Computed values

Q: What does HSE06 on r²SCAN geometries give for an H atom (neighbours In at 1.97 Å (which has 4 O), In at 1.98 Å (5 O), In at 2.40 Å (4 O); nearest O at 2.43 and 2.50 Å) at an O vacancy holding one H (charge 0; as H on metal; the missing O was bonded to 3 In and 1 Zn; nearest metals In at 1.8 Å, Zn at 2.2 Å, In at 2.5 Å, In at 2.7 Å and In at 2.8 Å) in low-density a-InGaZnO4 model with ρ = 5.53 g·cm⁻³ (remark: not checked against measurements; a learned potential made the glass; it may ionize in a larger cell; this form is never the stable one in HSE06)?
A: The isotropic ¹H hyperfine coupling is 57.5 MHz, the principal ¹H hyperfine value (smallest in size) is 53.7 MHz, the principal ¹H hyperfine value (middle in size) is 54.2 MHz and the principal ¹H hyperfine value (largest in size) is 64.5 MHz.